DFT results

| crystal | method | remark | result |
|---|---|---|---|
| diffusion of N along the fcc Ir Σ5 (210)[001] symmetric tilt GB | PBEsol | the same calculation in r2SCAN missed its lab check | interstitial N Em ∥ [001] 0.60 eV; interstitial N Em ∥ [12̄0] 1.11 eV |
| N diffusion along the Σ7 (21-30)[0001] symmetric tilt grain boundary in hcp Ru | PBEsol | the same calculation in r2SCAN missed its lab check | interstitial N Em ∥ [0001] 0.63 eV; interstitial N Em ∥ [45̄10] 1.94 eV |